First-principles data

crystal  space group  case  theory  minimum Li–S interatomic distance in charge state +2 [Å]  Li off-site displacement, q = +2 [Å]  minimum Li–S interatomic distance in charge state +1 [Å]  Li off-site displacement, q = +1 [Å]  minimum Li–S interatomic distance in charge state -1 [Å]  Li off-site displacement, q = -1 [Å]
1T-HfS2  P-3m1  Li on Hf's site  DD-RSH-CAM  2.26  0.58  2.29  0.56  2.36  0.47